1. amorphous InGaZnO4 of low density (5.24 g/cm³), O atom (bonded to 1 In, 1 Ga and 1 Zn; 2.32 Å from the defect) at interstitial H (charge +1; as a hydroxyl; nearest metals Zn at 2.5 Å, Zn at 2.6 Å, Ga at 3.3 Å, Zn at 3.4 Å and In at 3.4 Å): r2SCAN (remark: not checked against measurements; a learned potential made the glass; includes a lasting rearrangement of the glass; without the cell's charged background, about 0.2 eV higher per unit of positive charge; with the core hole its sign may differ) O 1s XPS binding energy shift (initial-state approximation) referenced to the mean of all O sites in the defect-free film -0.16 eV, initial-state oxygen 1s core-electron binding energy minus that of the same atom without the defect 0.11 eV
2. amorphous gallium zinc oxide with an atomic Ga:Zn ratio of 5:1, O atom (bonded to 2 Ga and 1 Zn; 3.94 Å from the defect) at interstitial H (charge -1; as H on metal; nearest metals Ga at 1.7 Å, Ga at 1.9 Å, Ga at 2.7 Å, Ga at 3.3 Å and Ga at 3.4 Å): r2SCAN (remark: not checked against measurements; a learned potential made the glass; usually not the lowest form at this charge; without the cell's charged background, about 0.2 eV higher per unit of positive charge; with the core hole its sign may differ) O 1s XPS binding energy shift (initial-state approximation) referenced to the mean of all O sites in the defect-free film -0.42 eV, initial-state oxygen 1s core-electron binding energy minus that of the same atom without the defect 0.01 eV
3. amorphous indium gallium oxide with an atomic In:Ga ratio of 1:1, O atom (neighbours Ga at 1.88 Å (which has 4 O), In at 2.09 Å (6 O), In at 2.21 Å (4 O); 2.35 Å from the defect) at an O vacancy with one H 2.1 Å away (charge -1; as H on metal; the missing O was bonded to 1 In and 2 Ga; the metals nearest to the vacant site are Ga at 1.4 Å, In at 1.7 Å, Ga at 2.5 Å, Ga at 3.4 Å and Ga at 3.4 Å): r2SCAN (remark: not checked against measurements; a learned potential made the glass; the structure isn't a minimum in HSE06; metals trap two of the electrons, and in HSE06 such forms are almost never as stable as charge +1; without the cell's charged background, about 0.2 eV higher per unit of positive charge; with the core hole its sign may differ) O 1s XPS binding energy shift (initial-state approximation) referenced to the mean of all O sites in the defect-free film -0.63 eV, initial-state oxygen 1s core-electron binding energy minus that of the same atom without the defect -0.87 eV
4. amorphous gallium zinc oxide with an atomic Ga:Zn ratio of 1:2, O atom (bonded to 1 Ga and 3 Zn; to 1 Ga and 2 Zn without the defect; 3.51 Å from the defect) at interstitial H (charge -1; as a hydroxyl; nearest metals Zn at 2.4 Å, Zn at 2.5 Å, Zn at 2.6 Å, Zn at 2.6 Å and Ga at 3.2 Å): r2SCAN (remark: not checked against measurements; a learned potential made the glass; metals trap two of the electrons, and in HSE06 such forms are almost never as stable as charge +1; includes a lasting rearrangement of the glass; without the cell's charged background, about 0.2 eV higher per unit of positive charge; with the core hole its sign may differ) O 1s XPS binding energy shift (initial-state approximation) referenced to the mean of all O sites in the defect-free film 0.46 eV, initial-state oxygen 1s core-electron binding energy minus that of the same atom without the defect 0.67 eV
5. amorphous 1:3:6 indium-gallium-zinc oxide, O atom (bonded to 4 Zn; 3.44 Å from the defect) at an O vacancy (charge 0; the missing O was bonded to 1 Ga and 3 Zn; nearest metals Zn at 1.4 Å, Ga at 1.6 Å, Zn at 2.4 Å, Zn at 2.6 Å and Zn at 3.3 Å): r2SCAN (remark: not checked against measurements; a learned potential made the glass; includes a lasting rearrangement of the glass; with the core hole its sign may differ) O 1s XPS binding energy shift (initial-state approximation) referenced to the mean of all O sites in the defect-free film 0.02 eV, initial-state oxygen 1s core-electron binding energy minus that of the same atom without the defect -0.10 eV
6. am-Ga2O3, O atom (bonded to 3 Ga; 3.56 Å from the defect) at interstitial H (charge +1; as a hydroxyl; nearest metals Ga at 2.5 Å, Ga at 2.5 Å, Ga at 2.7 Å, Ga at 2.9 Å and Ga at 3.1 Å): r2SCAN (remark: not checked against measurements; a learned potential made the glass; without the cell's charged background, about 0.2 eV higher per unit of positive charge; with the core hole its sign may differ) O 1s XPS binding energy shift (initial-state approximation) referenced to the mean of all O sites in the defect-free film 0.82 eV, initial-state oxygen 1s core-electron binding energy minus that of the same atom without the defect 0.40 eV
7. amorphous 1:4:1 indium-gallium-zinc oxide, O atom (bonded to 3 Ga; 3.02 Å from the defect) at an O vacancy holding two H (charge 0; as two H on metals; the missing O was bonded to 1 In, 1 Ga and 1 Zn; nearest metals Zn at 2.1 Å, Ga at 2.2 Å, In at 2.6 Å, Ga at 2.8 Å and Zn at 3.1 Å): r2SCAN (remark: not checked against measurements; a learned potential made the glass; with the core hole its sign may differ) O 1s XPS binding energy shift (initial-state approximation) referenced to the mean of all O sites in the defect-free film 0.04 eV, initial-state oxygen 1s core-electron binding energy minus that of the same atom without the defect 0.17 eV
8. amorphous indium gallium oxide with an atomic In:Ga ratio of 2:1, O atom (bonded to 2 In and 1 Ga; to 3 In and 1 Ga without the defect; 3.31 Å from the defect) at an O vacancy holding two H (charge +2; as one H on metal and a hydroxyl; the missing O was bonded to 1 In and 2 Ga; nearest metals Ga at 1.8 Å, Ga at 2.0 Å, In at 2.6 Å, In at 3.3 Å and In at 3.3 Å): r2SCAN (remark: not checked against measurements; a learned potential made the glass; includes a lasting rearrangement of the glass; without the cell's charged background, about 0.2 eV higher per unit of positive charge; with the core hole its sign may differ) O 1s XPS binding energy shift (initial-state approximation) referenced to the mean of all O sites in the defect-free film 0.47 eV, initial-state oxygen 1s core-electron binding energy minus that of the same atom without the defect 0.13 eV
9. amorphous gallium zinc oxide with an atomic Ga:Zn ratio of 2:1, O atom (bonded to 2 Ga and 1 Zn; to 2 Ga without the defect; 3.46 Å from the defect) at an O vacancy holding one H (charge -1; as H on metal; the missing O was bonded to 2 Ga and 1 Zn; nearest metals Ga at 1.8 Å, Ga at 1.9 Å, Ga at 3.1 Å, Ga at 3.1 Å and Zn at 3.3 Å): r2SCAN (remark: not checked against measurements; a learned potential made the glass; metals trap two of the electrons; without the cell's charged background, about 0.2 eV higher per unit of positive charge; with the core hole its sign may differ) O 1s XPS binding energy shift (initial-state approximation) referenced to the mean of all O sites in the defect-free film 0.03 eV, initial-state oxygen 1s core-electron binding energy minus that of the same atom without the defect 0.34 eV
10. amorphous indium gallium oxide with an atomic In:Ga ratio of 1:2, O atom (bonded to 3 Ga; 2.89 Å from the defect) at an O vacancy holding two H (charge +2; as one H on metal and a hydroxyl; the missing O was bonded to 3 Ga; nearest metals Ga at 2.0 Å, Ga at 2.1 Å, Ga at 2.3 Å, Ga at 2.8 Å and Ga at 3.1 Å): r2SCAN (remark: not checked against measurements; a learned potential made the glass; without the cell's charged background, about 0.2 eV higher per unit of positive charge; with the core hole its sign may differ) O 1s XPS binding energy shift (initial-state approximation) referenced to the mean of all O sites in the defect-free film 0.42 eV, initial-state oxygen 1s core-electron binding energy minus that of the same atom without the defect 0.22 eV
11. amorphous In-Ga oxide (In:Ga = 3:1), O atom (bonded to 3 In and 1 Ga; 3.68 Å from the defect) at interstitial H (charge +1; as a hydroxyl; nearest metals In at 2.5 Å, In at 2.7 Å, In at 2.9 Å, In at 3.0 Å and In at 3.1 Å): r2SCAN (remark: not checked against measurements; a learned potential made the glass; without the cell's charged background, about 0.2 eV higher per unit of positive charge; with the core hole its sign may differ) O 1s XPS binding energy shift (initial-state approximation) referenced to the mean of all O sites in the defect-free film 0.47 eV, initial-state oxygen 1s core-electron binding energy minus that of the same atom without the defect 0.11 eV
12. amorphous gallium zinc oxide with an atomic Ga:Zn ratio of 1:5, O atom (bonded to 1 Ga and 3 Zn; 3.16 Å from the defect) at an O vacancy with one H 2.4 Å away (charge -1; as H on metal; the missing O was bonded to 4 Zn; the metals nearest to the vacant site are Zn at 1.6 Å, Zn at 1.6 Å, Zn at 1.8 Å, Zn at 2.3 Å and Zn at 3.2 Å): r2SCAN (remark: not checked against measurements; a learned potential made the glass; the structure isn't a minimum in HSE06; it may ionize in a larger cell; metals trap two of the electrons, and in HSE06 such forms are almost never as stable as charge +1; without the cell's charged background, about 0.2 eV higher per unit of positive charge; with the core hole its sign may differ) O 1s XPS binding energy shift (initial-state approximation) referenced to the mean of all O sites in the defect-free film -0.06 eV, initial-state oxygen 1s core-electron binding energy minus that of the same atom without the defect -0.28 eV
13. amorphous 2:3:1 indium-gallium-zinc oxide, O atom (bonded to 2 In and 1 Ga; 3.22 Å from the defect) at interstitial H (charge -1; as H on metal; nearest metals Ga at 1.7 Å, Zn at 1.8 Å, Ga at 2.7 Å, Ga at 3.1 Å and In at 3.2 Å): r2SCAN (remark: not checked against measurements; a learned potential made the glass; usually not the lowest form at this charge; without the cell's charged background, about 0.2 eV higher per unit of positive charge; with the core hole its sign may differ) O 1s XPS binding energy shift (initial-state approximation) referenced to the mean of all O sites in the defect-free film 0.04 eV, initial-state oxygen 1s core-electron binding energy minus that of the same atom without the defect 0.08 eV
14. amorphous 1:2:1 indium-gallium-zinc oxide, O atom (of a hydroxyl; neighbours Zn at 2.02 Å (which has 4 O), In at 2.22 Å (6 O), In at 2.28 Å (6 O); H at 0.989 Å; 0.99 Å from the defect) at interstitial H (charge -1; as a hydroxyl; nearest metals Zn at 2.3 Å, Ga at 2.6 Å, In at 2.7 Å, In at 2.7 Å and In at 2.8 Å): r2SCAN (remark: not checked against measurements; a learned potential made the glass; metals trap two of the electrons, and in HSE06 such forms are almost never as stable as charge +1; includes a lasting rearrangement of the glass; without the cell's charged background, about 0.2 eV higher per unit of positive charge; with the core hole its sign may differ) O 1s XPS binding energy shift (initial-state approximation) referenced to the mean of all O sites in the defect-free film 0.79 eV, initial-state oxygen 1s core-electron binding energy minus that of the same atom without the defect 1.17 eV
15. amorphous indium zinc oxide with an atomic In:Zn ratio of 2:1, O atom (neighbours Zn at 1.99 Å (which has 4 O), In at 2.09 Å (6 O), In at 2.11 Å (4 O), In at 2.22 Å (6 O); 3.51 Å from the defect) at an O vacancy (charge 0; the missing O was bonded to 3 In; nearest metals In at 1.7 Å, In at 2.1 Å, In at 3.4 Å, In at 3.6 Å and In at 3.8 Å): r2SCAN (remark: not checked against measurements; a learned potential made the glass; it may ionize in a larger cell; with the core hole its sign may differ) O 1s XPS binding energy shift (initial-state approximation) referenced to the mean of all O sites in the defect-free film -0.25 eV, initial-state oxygen 1s core-electron binding energy minus that of the same atom without the defect -0.32 eV
16. amorphous 1:3:2 indium-gallium-zinc oxide, O atom (bonded to 1 Ga and 3 Zn; 2.54 Å from the defect) at an O vacancy (charge 0; the missing O was bonded to 3 Ga; nearest metals Ga at 1.6 Å, Ga at 2.5 Å, Zn at 2.6 Å, Ga at 2.6 Å and Ga at 3.3 Å): r2SCAN (remark: not checked against measurements; a learned potential made the glass; with the core hole its sign may differ) O 1s XPS binding energy shift (initial-state approximation) referenced to the mean of all O sites in the defect-free film 0.16 eV, initial-state oxygen 1s core-electron binding energy minus that of the same atom without the defect 0.26 eV
17. amorphous 1:1:4 indium-gallium-zinc oxide, O atom (neighbours Zn at 1.93 Å (which has 4 O), Zn at 1.98 Å (4 O), Zn at 1.99 Å (4 O), In at 2.39 Å (5 O); 2.51 Å from the defect) at interstitial H (charge -1; as H on metal; nearest metals In at 1.8 Å, In at 2.1 Å, Zn at 2.2 Å, Zn at 2.4 Å and Zn at 3.2 Å): r2SCAN (remark: not checked against measurements; a learned potential made the glass; usually not the lowest form at this charge; without the cell's charged background, about 0.2 eV higher per unit of positive charge; with the core hole its sign may differ) O 1s XPS binding energy shift (initial-state approximation) referenced to the mean of all O sites in the defect-free film -0.21 eV, initial-state oxygen 1s core-electron binding energy minus that of the same atom without the defect -0.49 eV
18. amorphous In-Zn oxide (In:Zn = 1:5), O atom (neighbours Zn at 1.90 Å (which has 4 O), Zn at 1.96 Å (4 O), Zn at 1.98 Å (3 O), Zn at 2.01 Å (4 O); H at 2.27 Å; 2.27 Å from the defect) at interstitial H (charge -1; as H on metal; nearest metals Zn at 1.6 Å, Zn at 1.7 Å, Zn at 2.4 Å, Zn at 2.5 Å and In at 3.1 Å): r2SCAN (remark: not checked against measurements; a learned potential made the glass; usually not the lowest form at this charge; without the cell's charged background, about 0.2 eV higher per unit of positive charge; with the core hole its sign may differ) O 1s XPS binding energy shift (initial-state approximation) referenced to the mean of all O sites in the defect-free film 0.12 eV, initial-state oxygen 1s core-electron binding energy minus that of the same atom without the defect -0.55 eV
19. amorphous indium gallium oxide with an atomic In:Ga ratio of 1:5, O atom (bonded to 1 In and 2 Ga; 3.55 Å from the defect) at interstitial H (charge +1; as a hydroxyl; nearest metals Ga at 2.3 Å, Ga at 2.5 Å, Ga at 2.7 Å, In at 2.9 Å and In at 3.1 Å): r2SCAN (remark: not checked against measurements; a learned potential made the glass; without the cell's charged background, about 0.2 eV higher per unit of positive charge; with the core hole its sign may differ) O 1s XPS binding energy shift (initial-state approximation) referenced to the mean of all O sites in the defect-free film 0.17 eV, initial-state oxygen 1s core-electron binding energy minus that of the same atom without the defect 0.36 eV
20. amorphous In-Ga-Zn oxide (In:Ga:Zn = 2:1:3), O atom (bonded to 1 In and 3 Zn; 3.66 Å from the defect) at an O vacancy (charge +2; the missing O was bonded to 3 In and 1 Zn; nearest metals In at 2.1 Å, In at 2.4 Å, In at 2.7 Å, Zn at 2.8 Å and Zn at 3.4 Å): r2SCAN (remark: not checked against measurements; a learned potential made the glass; includes a lasting rearrangement of the glass; without the cell's charged background, about 0.2 eV higher per unit of positive charge; with the core hole its sign may differ) O 1s XPS binding energy shift (initial-state approximation) referenced to the mean of all O sites in the defect-free film 0.35 eV, initial-state oxygen 1s core-electron binding energy minus that of the same atom without the defect -0.10 eV
21. amorphous In-Ga-Zn oxide (In:Ga:Zn = 3:2:1), O atom (bonded to 3 In and 1 Zn; 3.01 Å from the defect) at interstitial H (charge +1; as a hydroxyl; nearest metals Ga at 2.4 Å, Zn at 2.4 Å, Zn at 2.6 Å, In at 2.6 Å and In at 2.7 Å): r2SCAN (remark: not checked against measurements; a learned potential made the glass; without the cell's charged background, about 0.2 eV higher per unit of positive charge; with the core hole its sign may differ) O 1s XPS binding energy shift (initial-state approximation) referenced to the mean of all O sites in the defect-free film 0.07 eV, initial-state oxygen 1s core-electron binding energy minus that of the same atom without the defect 0.35 eV
22. amorphous 5:1:6 indium-gallium-zinc oxide, O atom (bonded to 3 In; 3.03 Å from the defect) at an O vacancy (charge +2; the missing O was bonded to 3 In; nearest metals In at 2.1 Å, In at 2.3 Å, In at 2.4 Å, In at 3.0 Å and In at 3.2 Å): r2SCAN (remark: not checked against measurements; a learned potential made the glass; without the cell's charged background, about 0.2 eV higher per unit of positive charge; with the core hole its sign may differ) O 1s XPS binding energy shift (initial-state approximation) referenced to the mean of all O sites in the defect-free film -0.21 eV, initial-state oxygen 1s core-electron binding energy minus that of the same atom without the defect 0.38 eV
23. amorphous In-Zn oxide (In:Zn = 1:2), O atom (neighbours Zn at 1.94 Å (which has 4 O), Zn at 2.03 Å (3 O), In at 2.11 Å (5 O), Zn at 2.22 Å (5 O); 3.25 Å from the defect) at an O vacancy (charge 0; the missing O was bonded to 3 In and 2 Zn; nearest metals Zn at 1.6 Å, In at 1.9 Å, In at 2.4 Å, Zn at 2.4 Å and In at 2.7 Å): r2SCAN (remark: not checked against measurements; a learned potential made the glass; includes a lasting rearrangement of the glass; with the core hole its sign may differ) O 1s XPS binding energy shift (initial-state approximation) referenced to the mean of all O sites in the defect-free film -0.30 eV, initial-state oxygen 1s core-electron binding energy minus that of the same atom without the defect -0.37 eV
24. amorphous indium zinc oxide with an atomic In:Zn ratio of 5:1, O atom (bonded to 4 In; to 3 In without the defect; 2.77 Å from the defect) at an O vacancy holding one H (charge +1; as H on metal; the missing O was bonded to 3 In; nearest metals In at 2.0 Å, In at 2.0 Å, In at 2.2 Å, Zn at 3.3 Å and In at 3.6 Å): r2SCAN (remark: not checked against measurements; a learned potential made the glass; without the cell's charged background, about 0.2 eV higher per unit of positive charge; with the core hole its sign may differ) O 1s XPS binding energy shift (initial-state approximation) referenced to the mean of all O sites in the defect-free film 0.45 eV, initial-state oxygen 1s core-electron binding energy minus that of the same atom without the defect 0.31 eV
25. amorphous gallium zinc oxide with an atomic Ga:Zn ratio of 1:1, O atom (bonded to 2 Ga and 1 Zn; 2.24 Å from the defect) at interstitial H (charge -1; as H on metal; nearest metals Ga at 1.5 Å, Zn at 2.8 Å, Zn at 2.9 Å, Ga at 3.1 Å and Ga at 3.2 Å): r2SCAN (remark: not checked against measurements; a learned potential made the glass; usually not the lowest form at this charge; without the cell's charged background, about 0.2 eV higher per unit of positive charge; with the core hole its sign may differ) O 1s XPS binding energy shift (initial-state approximation) referenced to the mean of all O sites in the defect-free film -0.62 eV, initial-state oxygen 1s core-electron binding energy minus that of the same atom without the defect -0.10 eV
26. am-In2O3, O atom (bonded to 3 In; 2.94 Å from the defect) at interstitial H (charge -1; as H on metal; nearest metals In at 1.9 Å, In at 2.7 Å, In at 2.9 Å, In at 3.1 Å and In at 3.2 Å): r2SCAN (remark: not checked against measurements; a learned potential made the glass; usually not the lowest form at this charge; without the cell's charged background, about 0.2 eV higher per unit of positive charge; with the core hole its sign may differ) O 1s XPS binding energy shift (initial-state approximation) referenced to the mean of all O sites in the defect-free film -0.64 eV, initial-state oxygen 1s core-electron binding energy minus that of the same atom without the defect -0.24 eV
27. amorphous indium zinc oxide with an atomic In:Zn ratio of 1:3, O atom (bonded to 1 In and 3 Zn; to 1 In and 4 Zn without the defect; 2.57 Å from the defect) at an O vacancy (charge +2; the missing O was bonded to 1 In and 4 Zn; nearest metals Zn at 2.0 Å, Zn at 2.1 Å, Zn at 2.3 Å, In at 2.4 Å and Zn at 3.0 Å): r2SCAN (remark: not checked against measurements; a learned potential made the glass; includes a lasting rearrangement of the glass; without the cell's charged background, about 0.2 eV higher per unit of positive charge; with the core hole its sign may differ) O 1s XPS binding energy shift (initial-state approximation) referenced to the mean of all O sites in the defect-free film 0.13 eV, initial-state oxygen 1s core-electron binding energy minus that of the same atom without the defect 0.04 eV
28. amorphous In-Zn oxide (In:Zn = 1:1), O atom (bonded to 3 In and 1 Zn; 3.57 Å from the defect) at interstitial H (charge +1; as a hydroxyl; nearest metals Zn at 2.5 Å, Zn at 2.5 Å, In at 2.7 Å, In at 3.0 Å and In at 3.0 Å): r2SCAN (remark: not checked against measurements; a learned potential made the glass; without the cell's charged background, about 0.2 eV higher per unit of positive charge; with the core hole its sign may differ) O 1s XPS binding energy shift (initial-state approximation) referenced to the mean of all O sites in the defect-free film 0.45 eV, initial-state oxygen 1s core-electron binding energy minus that of the same atom without the defect 0.11 eV
29. amorphous 5:1:3 indium-gallium-zinc oxide, O atom (bonded to 3 In and 1 Zn; 3.22 Å from the defect) at interstitial H (charge -1; as a hydroxyl; nearest metals In at 2.5 Å, In at 2.6 Å, In at 2.6 Å, Ga at 2.7 Å and Zn at 3.0 Å): r2SCAN (remark: not checked against measurements; a learned potential made the glass; it may ionize in a larger cell; metals trap two of the electrons, and in HSE06 such forms are almost never as stable as charge +1; without the cell's charged background, about 0.2 eV higher per unit of positive charge; with the core hole its sign may differ) O 1s XPS binding energy shift (initial-state approximation) referenced to the mean of all O sites in the defect-free film 0.11 eV, initial-state oxygen 1s core-electron binding energy minus that of the same atom without the defect -0.17 eV